Simulation summary

Task: estimate the DD-RSH-CAM result for Sr at the Ga position in GaAl7N8 (#8) (atomically ordered alloy).
Answer: distance from the Sr atom to its nearest neighbour, N (charge -1) 2.28 Å and displacement of the Sr atom from the lattice site (charge -1) 0.01 Å